Zr2Zn2Al (Fdd2); DFT-r2SCAN; weighted surface energy of the Wulff shape 1.74 J/m2; surface area fraction of the dominant form on the equilibrium crystal shape 29 %; ECS flatness 1.032; elongation of the crystal's equilibrium form 1; sphericity of the equilibrium crystal shape 0.97; nanoparticle formation energy (size 5 nm) -0.156 eV atom⁻¹
lanthanum telluride (LaTe3) (Cmcm, no. 63); r2SCAN+rVV10; weighted surface energy of the Wulff shape 0.35 J/m2; surface area fraction of the dominant form on the equilibrium crystal shape 58 %; ECS flatness 3.14; elongation of the crystal's equilibrium form 1; sphericity of the equilibrium crystal shape 0.74; nanoparticle formation energy (size 5 nm) -1.140 eV atom⁻¹
copper zinc gallium selenide (CuZnGaSe3) (C222_1, no. 20); r2SCAN+rVV10; weighted surface energy of the Wulff shape 0.60 J/m2; surface area fraction of the dominant form on the equilibrium crystal shape 37 %; ECS flatness 1.1; elongation of the crystal's equilibrium form 1.03; sphericity of the equilibrium crystal shape 0.92; nanoparticle formation energy (size 5 nm) -0.540 eV atom⁻¹
MgZnTe2 (P-4m2), face: (1 1 0); r2SCAN+rVV10; weighted surface energy of the Wulff shape 0.44 J/m2; surface area fraction of the dominant form on the equilibrium crystal shape 61 %; ECS flatness 1.04; elongation of the crystal's equilibrium form 1; sphericity of the equilibrium crystal shape 0.91; nanoparticle formation energy (size 5 nm) -0.649 eV atom⁻¹
LaRuGa2 (Cmcm); r2SCAN+rVV10; weighted surface energy of the Wulff shape 1.318 J/m2; surface area fraction of the dominant form on the equilibrium crystal shape 26 %; ECS flatness 1.01; elongation of the crystal's equilibrium form 1.03; sphericity of the equilibrium crystal shape 0.95; nanoparticle formation energy (size 5 nm) -0.385 eV atom⁻¹
hafnium zirconium carbide (HfZr2C2) (C2/m, no. 12); DFT-PBEsol; weighted surface energy of the Wulff shape 2.14 J/m2; surface area fraction of the dominant form on the equilibrium crystal shape 51.5 %; ECS flatness 1.03; elongation of the crystal's equilibrium form 1.05; sphericity of the equilibrium crystal shape 0.87; nanoparticle formation energy (size 5 nm) -0.563 eV atom⁻¹
Ti5Re4Zn (R-3m); DFT-r2SCAN; weighted surface energy of the Wulff shape 2.65 J/m2; ECS flatness 1.13; elongation of the crystal's equilibrium form 1; sphericity of the equilibrium crystal shape 0.96; nanoparticle formation energy (size 5 nm) -0.100 eV atom⁻¹
BaInSb (P4/nmm); r2SCAN+rVV10; weighted surface energy of the Wulff shape 0.35 J/m2; surface area fraction of the dominant form on the equilibrium crystal shape 53 %; ECS flatness 1; elongation of the crystal's equilibrium form 1.26; sphericity of the equilibrium crystal shape 0.88; nanoparticle formation energy (size 5 nm) -0.603 eV atom⁻¹
TiGe2O6 (C2/c); r2SCAN+rVV10; weighted surface energy of the Wulff shape 0.87 J/m2; surface area fraction of the dominant form on the equilibrium crystal shape 45 %; ECS flatness 1.05; elongation of the crystal's equilibrium form 1.42; sphericity of the equilibrium crystal shape 0.86; nanoparticle formation energy (size 5 nm) -2.215 eV atom⁻¹
L12 ScGa3; DFT-r2SCAN; weighted surface energy of the Wulff shape 0.877 J/m2; surface area fraction of the dominant form on the equilibrium crystal shape 82 %; ECS flatness 1; elongation of the crystal's equilibrium form 1; sphericity of the equilibrium crystal shape 0.91; nanoparticle formation energy (size 5 nm) -0.391 eV atom⁻¹
MgZr2Ir2 intermetallic (I4/mmm, no. 139); DFT-r2SCAN (remark: with most of the surface rearranged); weighted surface energy of the Wulff shape 1.64 J/m2; surface area fraction of the dominant form on the equilibrium crystal shape 29 %; ECS flatness 1.01; elongation of the crystal's equilibrium form 1; sphericity of the equilibrium crystal shape 0.97; nanoparticle formation energy (size 5 nm) -0.424 eV atom⁻¹
copper mercury gallium selenide (CuHg2GaSe4) (I-42m, no. 121); DFT-PBEsol; weighted surface energy of the Wulff shape 0.291 J/m2; surface area fraction of the dominant form on the equilibrium crystal shape 34 %; ECS flatness 1.15; elongation of the crystal's equilibrium form 1; sphericity of the equilibrium crystal shape 0.93; nanoparticle formation energy (size 5 nm) -0.259 eV atom⁻¹